Simulation summary

* tetragonal Ag2NaAsO4 (No. 121), (1 0 0) surface plane, 7.4 Å thick film: HSE06 mean NN distance 1.890 Å, film thickness (nucleus to nucleus) 6.949 Å, shortest interatomic distance 1.666 Å
* trigonal Hf2S (No. 164), (11-20) surface plane, 5.1 Å thick film: PET-OMat-S (machine-learned potential) surface energy γ 1.57 J/m2
* tetragonal Mn2ZrB2 (No. 139): SevenNet-0 (machine-learned potential) V/N 10.7 Å3/atom
* triclinic SbBO3 (No. 2), two-dimensional structure, 1L: r2SCAN+D3(BJ) valence band maximum below the vacuum level 6.14 eV
* trigonal Bi2RuZr6 (No. 157): r2SCAN lattice parameter a 7.985 Å, cell parameter along the c axis 3.679 Å
* cubic AgPd2Sb (No. 225), (1 1 0) surface plane, 9.1 Å thick film: PBEsol (remark: doubtful) D(E) averaged from about 0.2 eV below to about 0.2 eV above EF 0.501 states/eV per atom
* trigonal NiLiNaO2 (No. 156): PBEsol net magnetization 0.40 μB per atom
* rhombohedral CrScSr3O6 (No. 167), nitrogen substitutional on oxygen, substituted fraction x = 1/24: r2SCAN (remark: not the ground state) substitutional energy 4.59 eV